DFT results

At the rev-vdW-DF2 level, H/Cu(100) (H coverage 10.2 atoms/nm² (6 per cell), most weakly bound adatom at its most stable site, the rest staying adsorbed) (remark: metastable, as a structure with another adatom moved lies lower) shows a ν_min(H) (lowest of 3 modes, fixed host) of 479 cm^-1, a H vibrational frequency (second highest of three modes, frozen lattice) of 588 cm^-1 and a H vibrational frequency (highest of three modes, frozen lattice) of 615 cm^-1.

At the ωB97X-D3(BJ) level, the transition state of the gas-phase ligand exchange Ni(tmeda)Cl2 + SiH2I2 → Ni(tmeda)ClI + SiH2ClI (triplet path; tmeda: tetramethylethylenediamine) shows a distance between the Ni and Cl atoms of the bond being broken of 2.47 Å, a MBO of the breaking Ni–Cl bond of 0.40, a distance between the Si and I atoms of the bond being broken of 2.68 Å, a MBO of the breaking Si–I bond of 0.70, a forming Ni–I bond length of 2.64 Å and a Mayer bond order (MBO) of the Ni–I bond being formed of 0.59.

At the r2SCAN ΔSCF on r2SCAN+rVV10 geometries level, an O atom (in C6H14O3V; bonded to V) of the adsorbed product of the step Si-H* + VO(OiPr)3 → Si-VO(OiPr)2* + iPrOH on dimerized Si(100) (2×1) with a monolayer of H, one on each dimer atom (adsorbate coverage of 0.85 per nm²) (remark: not checked against measurements; the product may have lower forms; less sure, as electrons probably drifted into a level that the hole pulls down) shows a core-level O 1s binding-energy shift (relative to O bonded to V in gaseous VO(OiPr)3) of -1.32 eV and a final-state (screening) part of the O 1s shift (relative to O bonded to V in gaseous VO(OiPr)3) of -1.79 eV.

According to r2SCAN+rVV10//rev-vdW-DF2, SiHCl3* on acac-precovered CoSi(100) (mixed Co–Si termination, 2.6 acac ligands/nm²) (1.56 nm² cell, acac: acetylacetonate) (remark: the same calculation in rev-vdW-DF2 missed its lab check on clean surfaces; the slab's lower magnetic state isn't used) has a surface binding energy of the adsorbate, Eb (negative if bound) of -0.55 eV.

According to rev-vdW-DF2, the reaction IrH(CO)4* → IrH(CO)3* + CO* on Ir(111) precovered with 5.8 NH per nm² (1.03 nm² cell) (remark: this method missed its lab check on clean surfaces' barriers; the layer rearranges into a higher form than its reference, and a lower one may exist; an adsorbed state may be short-lived; an earlier saddle may be higher) has a transition-state energy relative to the adsorbed reactant of 0.10 eV.

According to DD-PBE0 on r2SCAN geometries, an Ir atom dissolved interstitially in amorphous SrTiO3 (total charge +3, EF halfway between the band edges, sample mean over cells with the metal at each cell's lowest-energy site) (remark: not checked against measurements; a learned potential made the glass) has a dissolution energy with respect to a free Ir atom of -4.26 eV.

According to r2SCAN+rVV10, phosphorus- and lithium-doped TiO2 anatase (3 P and 1 Li in place of titanium in 16 formula units) (most stable configuration found, fully relaxed cell, P1 symmetry) (remark: not checked against measurements) has a greatest distance of any O atom from its ideal site of 0.78 Å.

At the HSE06 level, the Ti–H complex (Ti_{Si}–H_{i}) in 4H-CSi (4H polytype, charge 0, spin 1/2, on the quasi-cubic site of Si, about Cs symmetry, nucleus: Ti with 1 H at 1.78 Å and 5 C at 1.98 to 2.55 Å, part of the defect and with the most spin) (remark: transition-metal guests' couplings missed their lab check; this charge is never the stable one; the orbital term is left out, and may be large) shows a ⁴⁷Ti anisotropic hyperfine coupling b (A∥ = a + 2b) of 12.7 MHz.

According to r2SCAN+rVV10, the band of the rock of CH3 bonded to C (mixed with the twist of CH2 bonded to C and Zn; wag of CH2 bonded to C and Zn; the 4th highest in wavenumber of 4 such; 2 modes per cell) at the reacting site after the step ZnEt2 → ZnEt* + Et* on bare Ru(0001) (1.0 nm² cell) (remark: not checked against measurements; the product may have lower forms) has an infrared intensity per cell for polarization perpendicular to the surface of 0.6 km/mol.

At the r2SCAN level, diffusion of the pair of substitutional Mn and a vacancy on Ru sites along the Σ5 (310)[001] symmetric tilt grain boundary in CsCl-type RuAl (remark: not checked against measurements) shows a segregation energy relative to the same defect in bulk RuAl (negative = favourable) of -0.99 eV.

According to rev-vdW-DF2, atomic Cl adsorbed on Si-terminated TaSi2(10-12) precovered with 17.7 Ta per nm² (1.53 nm² cell) (remark: this method missed its lab check on clean surfaces; the surface itself rearranges; an adsorbed state may be short-lived; the layer has a lower arrangement that the search missed) has a surface binding energy of the adsorbate, Eb (negative if bound) of -4.97 eV.

According to r2SCAN, C on B's site next to Mg on B's site in h-BN (space group P63/mmc) (at the measured lattice, charge +1, C1 symmetry, atom: the defect's C, with 3 N as neighbours) has an on-site force constant along the stiffest axis (all other atoms fixed) of 73.4 eV/Å², a self-force constant along the middle principal axis with the rest of the lattice frozen of 55.6 eV/Å² and an on-site IFC (softest axis, other atoms fixed) of 21.3 eV/Å².

At the PBEsol level, an isolated Sn adatom on a 1T-HfS2 monolayer (remark: the same calculation in r2SCAN+rVV10 missed its lab check on metal adatoms) shows an adsorption energy relative to the free atom (negative = bound) of -2.678 eV.

At the PBEsol on HSE06 geometries level, Co incorporated on the Ti sublattice (CoTi) in anatase (O2Ti) (charge -2, spin 3/2, about C2 symmetry, nucleus: O with 2 Ti at 1.83 to 1.92 Å and 1 Co at 2.02 Å, 2.02 Å from the atom with the most spin, mean of 2 alike) (remark: another electronic state than HSE06's) shows an isotropic ¹⁷O HFCC of -16.8 MHz, a uniaxial hyperfine constant b of the oxygen-17 nucleus (A∥ = a + 2b) of -2.32 MHz, a ¹⁷O CQ of -1.42 MHz and a local spin population from Voronoi analysis of 0.055 electrons.

At the r2SCAN on HSE06 geometries level, the C–H complex (C_{O}–H_{i}) in bixbyite In2O3 (charge 0, spin 1/2, about C1 symmetry, nucleus: O with 4 In at 2.15 to 2.24 Å, 2.94 Å from the atom with the most spin) (remark: this charge is never the stable one; in a test radical the isotropic part was over 25% off the all-electron value) shows an isotropic ¹⁷O HFCC of -38.5 MHz and a uniaxial hyperfine constant b of the oxygen-17 nucleus (A∥ = a + 2b) of -14.8 MHz.

At the PBEsol level, the band of the scissor of CH2 bonded to C and N (mixed with the antisymmetric deformation of CH3 bonded to C; 5 modes per cell) at the reacting site after the step O-H* + Hf(NEt2)4 → O-Hf(NEt2)3* + HNEt2 on Q³ α-cristobalite SiO2(101) surface (4.9 SiOH nm⁻²) (in-plane cell area of 1.6 nm²) (remark: such values missed their lab check in r2SCAN+rVV10; the product may have lower forms) shows an intensity-weighted mean harmonic frequency of 1420 cm^-1.